Computed values

1. Sc4Te3Se3 (space group #5): AM05 (remark: doubtful: it includes the strain energy of another functional's geometry) energy of mixing from Sc2Te3 and Sc2Se3 in the R-3c structure 31.08 meV/atom